First-principles data

We ran r2SCAN on r2SCAN+rVV10 geometries on the reaction Si-C + H2O → Si-OH + H-C of one molecule with one Si-C bond in Si₄₀C₄₄H₆₀ model of a-SiC:H at 42 at% H (at one 1.88 Å bond picked as typical, with the attacked Si bonded to 4 C, and the leaving C to 2 H and 2 Si at angles of 107°, 108° and 111° to the bond) (remark: not checked against measurements; the glass is a bond-switching model) and found that its energy of the molecule beside the bond before it reacts (relative to the free gas and the empty glass) is -0.25 eV.
When B on Ga's site in wurtzite GaN (P63mc) (net spin 1 μB at charge +1 and 0 μB at charge 0) is calculated with HISS (remark: such values missed their lab check), the effective phonon energy (charge +1, along the +1/0 configuration coordinate) is 39 meV, the relaxation energy (charge 0, from the geometry of charge +1) is 1.35 eV, the Huang Rhys factor (charge 0, from the geometry of charge +1) is 24, the effective phonon energy (charge 0, along the +1/0 configuration coordinate) is 55 meV and the emission width at 0 K (electron capture at charge +1) is 0.37 eV.